Crystal, Space group, Case, Theory, Remark, Result
Rh1 Ta4 Zr4, I4/mmm, -, DFT-LDA, -, theoretical E_gap 0.0 eV
O6 Sc1 Y3, R-3, "Al dopant on a Sc site (site 1 of 2), 1 of 4 replaced", DD-r²SCANH, -, theoretical largest gap near EF 7.309 eV; theoretical electronic gap between occupied and empty levels 7.309 eV
Ag2 Ba2 Co1 O2 Se2, I4/mmm, "(100) surface plane, 6.0-Å-thick slab", DFT (PBEsol), -, average nearest-neighbor distance 2.372 angstrom; film thickness (nucleus to nucleus) 4.924 angstrom; min. internuclear distance 1.835 angstrom
Ca2 Ir3 Ti1, P63/mmc, "neutral Ca antisite on the Ir site, supercell size: 36 atoms", r2SCAN meta-GGA, -, electronic density of states near the Fermi level (within about 0.4 eV) 0.597 states/eV per atom
Al1 Zn3, I4/mmm, "In dopant on an Al site, 1 of 8 replaced", MS0, -, electronic density of states near the Fermi level (within about 0.4 eV) 0.310 states/eV per atom
As4 Ga5 Sb1, I-4, "Cd dopant on a Ga site (next to 4 As), 1 of 20 replaced", HSE06 hybrid DFT, -, theoretical largest gap near EF 1.012 eV; theoretical electronic gap between occupied and empty levels 0.000 eV
Bi1 Na1 O6 Sc2, R3, -, r2SCAN meta-GGA, -, unit-cell edge length a 5.481 angstrom; unit-cell edge length c 14.69 angstrom
Mn2Cr3WB8, C2, -, r2SCAN meta-GGA, doubtful: it includes the strain energy of another functional's geometry, ΔEf -0.3 eV/atom
Co2 Cu5 Pt1, Cmmm, "neutral Pt antisite on the Co site (next to 2 Co, 8 Cu and 2 Pt), supercell size: 32 atoms", DFT (PBEsol), -, electronic density of states near the Fermi level (within about 0.4 eV) 0.881 states/eV per atom; spin polarisation near the Fermi level -61.53 %; net μ_spin per cell 12.11 μB; largest on-site spin moment 1.664 μB
Ac3 I1 O4, P4/mmm, "neutral I-site vacancy, supercell size: 32 atoms", r²SCAN+D3(BJ), doubtful, theoretical largest gap near EF 1.925 eV
Ag1 Al3 Fe2, P4/mmm, -, PBEsol+DMFT, -, max. long-lived d moment (PM state) 0.415 μB; largest instantaneous d-shell magnetic moment 1.669 μB; quasiparticle mass enhancement 1.526
La2PtCu3Al4, C222, "Hg substituting for Al (site 2 of 3), 1 in 12", DFT (PBEsol), -, electronic density of states near the Fermi level (within about 0.4 eV) 0.640 states/eV per atom
Pb5CdS3Se3, Pmm2, "N substituting for S (site 1 of 3), 1 in 6", r²SCAN+SOC, doubtful: it includes the strain energy of another functional's geometry, substitution energy E_sub 3.6 eV
Rh1 Ti2, I4/mmm, -, SG4, -, electronic density of states near the Fermi level (within about 0.4 eV) 0.628 states/eV per atom
Hf3 N2 Sn1, P63/mmc, "neutral N-site vacancy, supercell size: 36 atoms", r2SCAN meta-GGA, -, electronic density of states near the Fermi level (within about 0.4 eV) 0.299 states/eV per atom
C2 Si1 Ti1, P-4m2, "neutral C-site vacancy (next to 2 Si and 2 Ti), 32-atom cell, μi = μi(pure element)", MACE-MPA-0 (machine-learned potential), -, E_f 0.8 eV
Cu1 Pt2 W1, P4/mmm, -, DFT (PBEsol), -, electronic density of states near the Fermi level (within about 0.4 eV) 0.491 states/eV per atom
γ-Nb4N3, -, "Na dopant on a Nb site (5-fold site), 1 of 20 replaced", r2SCAN meta-GGA, -, substitution energy E_sub 1.3 eV
Fe3 Ga2, R-3m, "(11-20) surface plane, 8.1-Å-thick slab", HSE12, "doubtful: the cells may be in different spin or electronic states, so their differences needn't come from the stated change", net magnetization 1.7 μB per atom
Br2 Cl1 Y1, C2/m, "sheet, layer count 1", HSE06+D3(BJ), -, ionization potential (IP) 8.4 eV
Hf2 Mg3 N6 Ti1, -, "(100) film, film thickness ~13 Å, plane indexed on the ordered lattice, Zn replacing the outermost Mg atoms", HSE06 hybrid DFT, -, theoretical Eg^dir 2.094 eV
Co2 Fe8 Si1, C2/m, "(100) surface plane, 13.7-Å-thick slab", HSE06 hybrid DFT, -, theoretical E_gap 0.0 eV
Ni1 S1 Te1, P3m1, "sheet, 4-layer", rVV10, doubtful, work function 4.6 eV
Ba3Ga2Si4, C2/m, -, HISS, -, electronic density of states near the Fermi level (within about 0.4 eV) 0.345 states/eV per atom
Al1 As1 In3 P1 Sb2, Amm2, -, PET-OMat-S (machine-learned potential), -, ΔEf -0.2 eV/atom
Mg1 Pt2 Ti2, P4/mbm, "(101) surface plane, 9.6-Å-thick slab", HSE12s, doubtful: it includes the strain energy of another functional's geometry, E_surf 1.9 J/m²
SrMgNiGa, R3m, -, r2SCAN meta-GGA, -, unit-cell edge length a 4.278 angstrom; unit-cell edge length c 17.62 angstrom
Mg1 Pb3 S5 Sn1, R3m, -, PET-MAD-S 1.6 (machine-learned potential), -, arithmetic mean of the Voigt and Reuss shear moduli 28.55 GPa; polycrystalline Young's modulus (Hill) 73.78 GPa; elastic stiffness c11 88.40 GPa; elastic stiffness c12 38.90 GPa; elastic stiffness c13 46.41 GPa; elastic stiffness c33 93.82 GPa
Al1 O1 Ti2, P63/mmc, "neutral Ti-site vacancy, supercell size: 32 atoms", HSE06 hybrid DFT, -, electronic density of states near the Fermi level (within about 0.4 eV) 0.411 states/eV per atom
thallium hexafluorogermanate (Tl2GeF6), Fm-3m, -, DFT (PBEsol), -, ΔEf -2.2 eV/atom
Hf2 N4 Nb1 Zr1, Pmm2, -, r2SCAN meta-GGA, -, unit-cell edge length a 3.192 angstrom; unit cell dimension b 4.513 angstrom; unit-cell edge length c 6.405 angstrom
LiBa2RuO6, Fm-3m, "(110) surface, 8.5 Å film", HSE06 hybrid DFT, doubtful: it includes the strain energy of another functional's geometry, E_surf 0.4 J/m²